First-principles data

At the r²SCAN level, an O atom (bonded to 3 In; 2.22 Å from the defect) at interstitial H (charge +1; as a hydroxyl; nearest metals In at 2.5 Å, In at 2.6 Å, In at 2.8 Å, Ga at 2.9 Å and In at 3.0 Å) in In-Ga-O in the amorphous phase (In:Ga at. ratio 2:1) (remark: such values missed their lab check; a learned potential made the glass; includes a lasting rearrangement of the glass) shows a C_Q (e²qQ/h) of ¹⁷O of 4.43 MHz and an electric field gradient asymmetry parameter of 0.50. According to HISS, silicon on the boron site (SiB) in h-BN (P6_3/mmc, no. 194) (total spin moment of 0 μB in the +1 charge state and 1 μB in the 0 charge state) (remark: such values missed their lab check) has a vertical defect-to-conduction-band transition energy, initial charge 0 of 4.25 eV and a photon energy of vertical emission on hole capture at charge 0, if radiative of 2.01 eV. According to HSE06, Ce substituting for Ge in zinc-blende GeSi has a distance between Ce and its nearest neighbor Si in the 0 charge state of 2.78 angstrom and a distance of the Ce atom from the lattice site, charge 0 of 1.20 angstrom. According to PBEsol, the band of the bend of OH bonded to Si (the highest in wavenumber of 3 such; one mode per cell) at the reacting site before the step O-H* + SiMe3(NC4H8) → O-SiMe2(NC4H8)* + CH4 on amorphous SiO2 with 4.1 OH per nm² (1.5 nm² cell) (remark: not checked against measurements; one small patch, and a learned potential made the glass) has an infrared intensity I_⊥ (per cell, field perpendicular to the surface plane) of 21 km/mol. According to LAK on r2SCAN geometries, a Ga atom (bonded to 4 O at 1.80 to 1.94 Å) in Ga-Zn-O in the amorphous phase (Ga:Zn at. ratio 5:1) (quenched sample no. 7, free of defects) (remark: such values missed their lab check; a learned potential made the glass) has a gallium-71 quadrupolar coupling C_Q of 24.8 MHz. At the HSE06 level, a vacancy–hydrogen defect pair (v_Al–H_i) in θ-Al2O3 (C2/m, no. 12) (charge +1, spin 3/2, on the Al site with 4 O at a mean 1.77 Å, about Cs symmetry, nucleus: O with 3 Al at 1.80 to 1.94 Å, 3.0 Å from the atom with the most spin, mean of 2 alike) shows a ¹⁷O isotropic hyperfine coupling constant of -14.0 MHz, a ¹⁷O dipolar hyperfine coupling T (A∥ = a_iso + 2T) of -26.4 MHz, a ¹⁷O quadrupolar coupling constant C_Q of -6.67 MHz, an asymmetry parameter η of 0.42, a site spin magnetisation (Voronoi-cell integration) of 0.481 electrons and a N_s↑ − N_s↓ in the atom's PAW sphere of 0.009 electrons. At the r²SCAN level, an In atom (bonded to 5 O; 2.65 Å from the defect) at interstitial H (charge -1; as a hydroxyl; nearest metals Ga at 2.3 Å, In at 2.5 Å, Ga at 2.5 Å, In at 2.6 Å and In at 2.9 Å) in amorphous InGaZnO_x (In/Ga/Zn molar ratio 3/2/1) (remark: not checked against measurements; a learned potential made the glass; metals trap two of the electrons, and in HSE06 such forms are almost never as stable as charge +1; includes a lasting rearrangement of the glass; without the cell's charged background, about 0.2 eV higher per unit of positive charge; with the core hole its sign may differ) shows an In 1s binding energy shift in the initial-state approximation, relative to the In mean in the pristine film of -0.14 eV and a ΔE_B(In 1s, initial state) with respect to the same site in the defect-free cell of -0.11 eV. According to r²SCAN, a V_Si-4H complex near the Si4O5N2/Si(001) interface (z = 1.0 Å into Si, with z = 0 at interface 1) (remark: one site in one model; the defect moves or rebonds away from this site; not checked against measurements) has a total energy gain from adding 4 free H atoms, charge state +1 throughout of 10.51 eV. At the r²SCAN level, In on Ga's site at the threading edge (a-type) dislocation in GaN (P63mc) (Burgers vector 1/3⟨11-20⟩, line along [0001], glide plane (1-100), core structure: 8 ring, one defect per 10.4 Å of line) shows an In nearest-neighbour distance at the dislocation core (q = 0) of 2.19 angstrom, a Löwdin charge on In at the dislocation core in charge state 0 of 1.02 e, a core-centre distance of the minimum-energy site, charge 0 of 2.4 angstrom and an excess Voronoi volume of its most stable site in the clean dislocation core, for charge state 0 of 10.4 %. At the r2SCAN on r2SCAN+rVV10 geometries level, a surface O atom (bonded to 3 Zr, and to Hf of the adsorbate; 0.5 Å below the adsorbate-free surface's top heavy atom) beside the adsorbed product of the step Hf(NMe2)3* → Hf(NMe2)2* + NMe2* (earlier: Hf(NMe2)4 dissociates at its bond to NMe2) on bare monoclinic-phase ZrO2 (-111) substrate (adsorbate coverage of 0.75 per nm²) (remark: the product may have lower forms) shows a ground-state Bader charge of O of -1.31 e and a Bader charge on O in the core-hole state, including the charge of the hole of -0.81 e. At the rev-vdW-DF2 level, CHCCO(ads) → CHC(ads) + CO(ads) on Rh(100) shows a C–C separation in the transition state of the bond undergoing scission of 1.77 angstrom, a magnitude of the TS imaginary frequency with the slab atoms held fixed of 527 1/cm, a q_ads(TS), net Bader charge of -0.47 e and an E_ZPE(TS) − E_ZPE(IS) of -0.06 eV. At the rev-vdW-DF2//r2SCAN+rVV10 level, the reaction In(OH)2* + F* + H2O(g) → In(OH)3* + HF(g) at a top In atom (originally bonded to 3 O and 3 F) on fluorinated bixbyite In2O3(111), F areal density 3.4 × 10¹⁴ cm⁻² (1.78 nm² surface cell) (remark: not checked against measurements) shows an energy change on ligand uptake of 0.23 eV. According to LAK on r2SCAN geometries, a Ga atom (bonded to 6 O at 1.93 to 2.17 Å) in Ga-Zn-O in the amorphous phase (Ga:Zn at. ratio 2:1) (quenched sample no. 6, free of defects) (remark: such values missed their lab check; a learned potential made the glass) has a gallium-71 quadrupolar coupling C_Q of 21.1 MHz. According to ωB97X-D3(BJ), the gas-phase protolysis NiCl2 + HN(CH3)2 → Ni(N(CH3)2)Cl + HCl has a new Ni–N bond length in the first product of 1.77 angstrom, a first-product Mayer bond order for the newly created Ni–N bond of 1.07, a Hirshfeld charge of Ni in the first product of 0.34 e, a d(H–Cl) of the new bond in the second product of 1.28 angstrom and a Mayer bond order between the newly bonded H and Cl atoms in the second product of 0.99. According to r2SCAN+rVV10, a regular interfacial Si-N bond at polar 4H-SiC faces covered by nitrided SiO2 (1.2 Å into the 4H-SiC from interface 2, the C face, (000-1), of 4H-SiC against nitrided SiO2, total charge 0, reaction: among the atoms of Si-N + H2O, a step that breaks O-H and forms N-H and Si-O) (remark: one path at one site in one model; a more direct path may be much lower; not checked against measurements) has a forward reaction barrier of 0.46 eV and a reverse barrier of 0.30 eV. At the ωB97X-D3(BJ) level, the abstraction GeH4(g) + Br(g) → GeH3(g) + HBr(g) shows a ΔS_r(T = 298 K, P = 1 bar) of 36.1 J/(mol K) and a zero-point vibrational energy contribution to the heat of reaction of -9.3 kJ/mol. At the HSE06 level, Al vacancy with 3 added H atoms near the amorphous Al2O3/amorphous InGaZnO4 interface (1.8 Å from interface 1 on the amorphous Al2O3 side) (remark: one site in one model; not checked against measurements) shows a binding energy relative to 3 separated H interstitials 5.2 Å deep in amorphous Al2O3 (positive for binding), with the Fermi level at the a-InGaZnO4 VBM of -0.14 eV. According to r2SCAN on r2SCAN+rVV10 geometries, a C atom (in C5H7NiO2; bonded to O and 2 C; one of 2 alike) of the adsorbed product of the step Si-H* + Ni(acac)2 → Si-Ni(acac)* + Hacac on Si(100)-(2×1) with the dangling bond of every dimer atom saturated by one H (adsorbate coverage of 0.85 per nm²) (remark: the product may have lower forms; less sure, as electrons probably drifted into a level that the hole pulls down) has a Bader charge on C in the core-hole state, including the charge of the hole of -0.42 e and a screening electrons gained by the adsorbate with the core hole (Bader count, which overstates charge transfer) of 0.42. According to DD-PBE0 on HSE06 geometries, a vacancy of O next to a vacancy of O in ZrSiO4 (I41/amd) (charge -3, spin 1/2, about C1 symmetry, nucleus: Zr with 6 O at 2.13 to 2.72 Å and 1 Zr at 3.09 Å, 3.09 Å from the atom with the most spin) has a site spin magnetisation (Voronoi-cell integration) of 0.195 electrons. According to r²SCAN, W Σ7 (321)[-111] symmetric tilt GB (bcc) containing N (0.94 nm² per solute atom) (remark: this method missed its lab check) has an energy change on moving the solute from an interstitial site in bulk W to the most stable segregation site of -2.30 eV. At the HSE06-D3(BJ) on r2SCAN+rVV10 geometries level, a bilayer of BiTeI (Te-Bi-I from the bottom) in AbC CbA stacking (sites lettered from the bottom, anions in capitals) (remark: not checked against measurements; sensitive to the layer spacing, which this method didn't relax) shows a total energy relative to the AbC AcB stacking of 144.71 meV per unit cell. According to r2SCAN+rVV10, the band of the symmetric C-H stretch of CH3 bonded to N (6 modes per cell) at the reacting site after the step Ge-H* + Hf(NMe2)4 → Ge-Hf(NMe2)3* + HNMe2 on hydrogen-terminated germanium (111) with one hydrogen atom on every surface atom (cell area 1.2 nm²) (remark: the product may have lower forms) has an ω_harm (intensity-weighted mean) of 2952 1/cm, a 0→1 transition wavenumber (Morse oscillator estimate) of 2822 1/cm and a harmonic band position after H → D exchange of 2121 1/cm. At the rev-vdW-DF2 level, the elementary step CH2CHCH2O* + * → CH2CHCHO* + H* on Ni(111) shows a C–H distance in the transition state, breaking bond of 1.43 angstrom, a magnitude of the TS imaginary frequency with the slab atoms held fixed of 841 1/cm, a q_ads(TS), net Bader charge of -0.64 e and an E_ZPE(TS) − E_ZPE(IS) of -0.14 eV. According to PW6B95-D3(BJ)//ωB97X-D3(BJ), gaseous Re(N(CH3)2)Cl4 (remark: the singlet is spin-contaminated, so the true gap may be twice this; strong spin-orbit coupling is left out) has a singlet–triplet splitting E(S) − E(T) of 28.8 kJ/mol.